Crystal & Symmetry & Functional & Remark & net magnetic moment μ [μB per atom] \\
\hline
rhombohedral FeIr$_4$ & R-3m & OFR2 & - & 0.5 \\
HfFe2Pd9 & P-3m1 & vdW-DF-cx & not the ground state & 0.7 \\